DFT results

rev-vdW-DF2 gives solid Co(C6H10)(C5H5) (C6H10 has SMILES C=C(C)C(=C)C) (molecular crystal, space group P21/c, 4 formula units per primitive cell) a dens. of 1.475 g cm⁻³, a lattice parameter along the unique axis of 7.443 Å and a lowest optical phonon frequency at Γ of 26 1/cm.
r2SCAN+rVV10 with PBEsol's Born charges and ε∞ gives an anatase cell of 16 TiO$_2$ units with 1 Sr and 2 Ta occupying Ti positions (lowest arrangement found, stress-free, space group C2, the ideal anatase cell's axes a ≤ b, single domain at 0 K and fixed strain) (remark: this method missed its lab check) an effective dielectric constant along the b axis over a ±1 MV/cm field range of 48.0, an electric-field-induced polarisation at 1 MV/cm along the stiffer of +b and −b of 4.12 μC cm⁻², a charged energy density for a b-axis field of 1 MV/cm with the dielectrically stiffer polarity of 2.05 J/cm³, a b-axis polarization induced by a 1 MV/cm field of the softer polarity of 4.20 μC cm⁻² and a stored energy density at 1 MV/cm along the b axis for the softer field polarity of 2.09 J/cm³.
r2SCAN+rVV10 gives a 5-layer stack of BN in Ab Ca Bc Ca Ab stacking (sites lettered from the bottom, anions in capitals) (remark: not checked against measurements) a mean electrostatic potential at the atomic positions in layer 5 referenced to that in layer 4 (bottom layer counted first) of 93.9 mV and a Δn$_e$ transferred upwards from layer 4 to layer 5 of -2.94 ×10¹² cm⁻².
PBE0-D3(BJ)/SMD//B3LYP-D4 with no outer waters gives the aqueous equilibrium [Ni(H2O)6]²⁺ + C3H3N2⁻ ⇌ [Ni(C3H4N2)(OH)(H2O)4]⁺ + H2O (ligand, in any protonation state: pyrazole) (remark: the same calculation in ωB97M-V/SMD missed its lab check; the method's mean absolute error on like measurements is 8.8 log units) a log10 of the complex formation constant at 25 °C of 14.3.